Computed values

Formula & Symmetry & Functional & Result \\
\hline
Sr6CuAu2 & Pnnm & DFT-r2SCAN & number of 3d electrons per copper atom in filled states 9.9; centroid of the occupied Cu 3d PDOS (EF = 0) -2.99 eV; number of 5d electrons per gold atom in filled states 9.9; centroid of the occupied Au 5d PDOS (EF = 0) -4.92 eV \\
rhombohedral Na2TlSbF6 & R3 & DFT-r2SCAN & number of 5p electrons per antimony atom in filled states 1.2; Sb 5p-band center vs. VBM (occupied states) -4.01 eV; number of 2p electrons per fluorine atom in filled states 5.7; F 2p-band center vs. VBM (occupied states) -3.14 eV \\
monoclinic Pb2NbO2(SeO3)2Cl & P21 & DFT-r2SCAN & number of 4p electrons per selenium atom in filled states 2.1; Se 4p-band center vs. VBM (occupied states) -4.84 eV; number of 3p electrons per chlorine atom in filled states 5.5; Cl 3p-band center vs. VBM (occupied states) -1.49 eV; number of 2p electrons per oxygen atom in filled states 4.8; O 2p-band center vs. VBM (occupied states) -2.69 eV \\
orthorhombic Y3RhIr2In2Sn & Amm2 & DFT-r2SCAN & number of 4d electrons per yttrium atom in filled states 2.0; centroid of the occupied Y 4d PDOS (EF = 0) -2.58 eV; number of 4d electrons per rhodium atom in filled states 8.5; centroid of the occupied Rh 4d PDOS (EF = 0) -2.35 eV; number of 5d electrons per iridium atom in filled states 8.2; centroid of the occupied Ir 5d PDOS (EF = 0) -2.36 eV \\
C18H18N2O6 & P-1 & r²SCAN+rVV10 & number of 2p electrons per nitrogen atom in filled states 3.5; N 2p-band center vs. VBM (occupied states) -4.07 eV \\
C16H15N3 & P-1 & r²SCAN+rVV10 & number of 2p electrons per carbon atom in filled states 2.8; C 2p-band center vs. VBM (occupied states) -5.21 eV; number of 1s electrons per hydrogen atom in filled states 0.7; H 1s-band center vs. VBM (occupied states) -5.69 eV; number of 2p electrons per nitrogen atom in filled states 3.3; N 2p-band center vs. VBM (occupied states) -4.76 eV \\
orthorhombic Na2UO2(P2O7) & Pna21 & DFT-r2SCAN & number of 6d electrons per uranium atom in filled states 1.7; U 6d-band center vs. VBM (occupied states) -3.43 eV; number of 5f electrons per uranium atom in filled states 2.6; U 5f-band center vs. VBM (occupied states) -1.70 eV; number of 3p electrons per phosphorus atom in filled states 1.1; P 3p-band center vs. VBM (occupied states) -5.03 eV \\
Hf2Ni2SnGe & Pm & DFT-r2SCAN & number of 5p electrons per tin atom in filled states 3.1; Sn 5p-band center vs. VBM (occupied states) -2.76 eV; number of 4s electrons per germanium atom in filled states 1.4; Ge 4s-band center vs. VBM (occupied states) -8.86 eV; number of 4p electrons per germanium atom in filled states 3.2; Ge 4p-band center vs. VBM (occupied states) -2.85 eV \\
Li2ThSnCl8 & P-1 & r²SCAN+rVV10 & number of 6d electrons per thorium atom in filled states 2.0; number of 5f electrons per thorium atom in filled states 0.6; Th 5f-band center vs. VBM (occupied states) -2.21 eV; number of 5s electrons per tin atom in filled states 2.0; Sn 5s-band center vs. VBM (occupied states) -4.32 eV; number of 5p electrons per tin atom in filled states 1.2 \\
triclinic Li3Sb11S18 & P1 & r²SCAN+rVV10 & number of 5s electrons per antimony atom in filled states 1.8; Sb 5s-band center vs. VBM (occupied states) -8.27 eV; number of 5p electrons per antimony atom in filled states 2.4; number of 3p electrons per sulfur atom in filled states 4.7; S 3p-band center vs. VBM (occupied states) -2.72 eV \\
AlB2-type CaSi2 & P6/mmm & DFT-r2SCAN & number of 3p electrons per silicon atom in filled states 3.3; centroid of the occupied Si 3p PDOS (EF = 0) -4.12 eV \\
monoclinic CaAu3InAl intermetallic & C2/c & DFT-r2SCAN & number of 5d electrons per gold atom in filled states 9.7; centroid of the occupied Au 5d PDOS (EF = 0) -5.00 eV; number of 5s electrons per indium atom in filled states 1.5; centroid of the occupied In 5s PDOS (EF = 0) -5.27 eV; number of 5p electrons per indium atom in filled states 2.3; centroid of the occupied In 5p PDOS (EF = 0) -2.99 eV \\
hcp Dy & P63/mmc & DFT-r2SCAN & number of 5d electrons per dysprosium atom in filled states 2.1; centroid of the occupied Dy 5d PDOS (EF = 0) -1.03 eV \\
orthorhombic Sc7Pt2Se2 (scandium platinum selenide) & Imm2 & DFT-r2SCAN & number of 3d electrons per scandium atom in filled states 1.9; centroid of the occupied Sc 3d PDOS (EF = 0) -1.98 eV; number of 5d electrons per platinum atom in filled states 8.9; centroid of the occupied Pt 5d PDOS (EF = 0) -4.00 eV; number of 4p electrons per selenium atom in filled states 4.8; centroid of the occupied Se 4p PDOS (EF = 0) -4.92 eV \\
monoclinic CuAuSe3S & P21/m & DFT-r2SCAN & number of 3d electrons per copper atom in filled states 9.7; Cu 3d-band center vs. VBM (occupied states) -2.24 eV; number of 5d electrons per gold atom in filled states 9.2; Au 5d-band center vs. VBM (occupied states) -4.92 eV; number of 4p electrons per selenium atom in filled states 4.2; Se 4p-band center vs. VBM (occupied states) -3.86 eV \\
monoclinic BaCa2PbI8 (barium calcium lead iodide) & P2/m & r²SCAN+rVV10 & number of 5p electrons per barium atom in filled states 6.0; Ba 5p-band center vs. VBM (occupied states) -12.28 eV; number of 6s electrons per lead atom in filled states 2.0; Pb 6s-band center vs. VBM (occupied states) -6.83 eV; number of 6p electrons per lead atom in filled states 1.5; number of 5p electrons per iodine atom in filled states 5.6 \\
monoclinic CsRbTlBr3 (cesium rubidium thallium bromide) & P21/m & r²SCAN+rVV10 & number of 6p electrons per thallium atom in filled states 0.8; number of 4p electrons per bromine atom in filled states 5.6; Br 4p-band center vs. VBM (occupied states) -1.17 eV \\
C15H9BrClF4IO3 & P-1 & r²SCAN+rVV10 & number of 2p electrons per fluorine atom in filled states 5.2; F 2p-band center vs. VBM (occupied states) -6.52 eV \\
hexagonal BaPd2Ag3 intermetallic & P6/mmm & DFT-r2SCAN & number of 5p electrons per barium atom in filled states 6.0; centroid of the occupied Ba 5p PDOS (EF = 0) -13.54 eV; number of 4d electrons per palladium atom in filled states 9.6; centroid of the occupied Pd 4d PDOS (EF = 0) -2.16 eV; number of 4d electrons per silver atom in filled states 9.9; centroid of the occupied Ag 4d PDOS (EF = 0) -4.75 eV \\
rhombohedral ErPuI6 (erbium plutonium iodide) & R-3 & r²SCAN+rVV10 & number of 5d electrons per erbium atom in filled states 1.8; number of 6d electrons per plutonium atom in filled states 2.0; number of 5f electrons per plutonium atom in filled states 5.3; Pu 5f-band center vs. VBM (occupied states) -0.57 eV; number of 5p electrons per iodine atom in filled states 5.2; I 5p-band center vs. VBM (occupied states) -1.90 eV \\
trigonal Sc3CNS & P-3m1 & DFT-r2SCAN & number of 3p electrons per sulfur atom in filled states 4.8; centroid of the occupied S 3p PDOS (EF = 0) -3.97 eV \\
orthorhombic Au5Zn2 intermetallic & Ibam & DFT-r2SCAN & number of 5d electrons per gold atom in filled states 9.8; centroid of the occupied Au 5d PDOS (EF = 0) -4.65 eV; number of 3d electrons per zinc atom in filled states 10; centroid of the occupied Zn 3d PDOS (EF = 0) -7.74 eV \\
CaUO2(SeO3)2 & P-1 & DFT-r2SCAN & number of 2p electrons per oxygen atom in filled states 4.7; O 2p-band center vs. VBM (occupied states) -2.51 eV \\
Ba2Pt5Au5 & Pmmm & DFT-r2SCAN & number of 5p electrons per barium atom in filled states 6.0; centroid of the occupied Ba 5p PDOS (EF = 0) -13.15 eV; number of 5d electrons per platinum atom in filled states 9.2; centroid of the occupied Pt 5d PDOS (EF = 0) -2.57 eV; number of 5d electrons per gold atom in filled states 9.7; centroid of the occupied Au 5d PDOS (EF = 0) -4.35 eV \\